Simulation summary

the reaction MoF5* + SiH3* → MoF4* + SiH3F* on Mo(110) was studied in RPBE//rev-vdW-DF2 (remark: the path may rise further; only an estimate, as no saddle converged), where its activation energy relative to the separately adsorbed reactants equals 0.71 eV.
Within ωB97M-V/SMD//B3LYP-D4, the aqueous cleavage of the Si-P bond of SiH2(OH)-PH2 (a cluster model of phosphorus-doped silicon) by water (associative reaction in pure water with 3 more waters included explicitly) (remark: this method missed its lab check) is found to have a Gibbs free energy barrier at 25 °C (largest rise from the reactants or any preceding minimum) of 99.1 kJ/mol and a base-10 logarithm of the per-bond Eyring rate (s⁻¹) in neat water at 25 °C of -4.6.